Computed values

| Crystal | Case | Functional | Remark | Result |
|---|---|---|---|---|
| amorphous In-Zn oxide (In:Zn = 5:1) | O atom (bonded to 3 In and 1 Zn; 3.93 Å from the defect) at interstitial H (charge -1; as a hydroxyl; nearest metals Zn at 2.5 Å, In at 2.6 Å, In at 2.9 Å, In at 2.9 Å and In at 3.0 Å) | LAK on r2SCAN geometries | such values missed their lab check; a learned potential made the glass; it may ionize in a larger cell; metals trap two of the electrons, and in HSE06 such forms are almost never as stable as charge +1 | ¹⁷O quadrupole coupling constant (C_Q) 2.55 MHz |
| amorphous In-Ga mixed oxide with a molar In-to-Ga ratio of 1:2 | O atom (neighbours Ga at 1.84 Å (which has 4 O), Ga at 1.89 Å (5 O), Ga at 1.95 Å (4 O); 3.61 Å from the defect) at an O vacancy with one H 3.6 Å away (charge -1; as H on metal; the missing O was bonded to 1 In and 2 Ga; the metals nearest to the vacant site are In at 1.5 Å, Ga at 1.7 Å, In at 2.5 Å, Ga at 3.0 Å and Ga at 3.3 Å) | HSE06 on r2SCAN geometries | such values missed their lab check; a learned potential made the glass; metals trap two of the electrons, and in HSE06 such forms are almost never as stable as charge +1 | ¹⁷O quadrupole coupling constant (C_Q) 4.81 MHz; electric field gradient asymmetry parameter 0.82 |